At the r²SCAN level, SrAg2ZnF8 (strontium silver zinc fluoride) (P-1) shows a T_N of 13 K, a T_MF of 38 K and a paramagnetic Curie temperature θ_p of -32 K. According to r²SCAN, MgFeP (magnesium iron phosphide) (P4/nmm) has a T_N of 1010 K, a T_MF of 2010 K, a paramagnetic Curie temperature θ_p of 1910 K, a magnon bandwidth of 530 meV, a max. magnon speed of 14 km/s and a magnon velocity (minimum) of 9.2 km/s. At the r²SCAN level, F6HHgLi2 (C2/m) shows a T_N of 44 K, a T_MF of 103 K, a paramagnetic Curie temperature θ_p of -103 K, a magnon bandwidth of 53 meV and a max. magnon speed of 41 km/s. According to r2SCAN+U, Pb2V3O9 (lead vanadium oxide) (P1) has a T_N of 3.7 K, a T_MF of 6.8 K, a paramagnetic Curie temperature θ_p of -0.28 K, a magnon bandwidth of 5.2 meV, a max. magnon speed of 1.8 km/s and a magnon velocity (minimum) of 0.37 km/s.